Calculated properties

1. V$_2$Al$_2$Zn (P-1): WC (remark: doubtful: it includes the strain energy of another functional's geometry) energy of mixing from V2Al3 and V2Zn3 in the C2/m structure 21.9 meV/atom